| Formula | System | Theory | Remark | Out-of-plane strain in the film's middle (relative to the bulk at the same in-plane lattice) [%] | Mean out-of-plane polar cation-anion offset in the bulk [Å] |
|---|---|---|---|---|---|
| short-circuited asymmetric capacitor of tetragonal PbTiO3 (001) (P4mm) on SrRuO3(001) with SrO termination, topped by Pt(001) | 17 cation planes thick, ending in TiO2, cubic perovskite SrRuO3 and fcc Pt strained to fit the film, abrupt single-domain model, polarized away from the top interface, reached by spontaneous reversal from the opposite polarity | r2SCAN+rVV10 | not checked against measurements | -2.2 | 0.41 |
| a shorted capacitor of tetragonal (P4mm) KNbO3 (001) between Ir(001) electrodes | 16 cation planes thick, ending in NbO2 below and KO above, fcc Ir strained to fit the film, abrupt single-domain model, polarized toward the top interface | r2SCAN+rVV10 | not checked against measurements | -0.3 | 0.14 |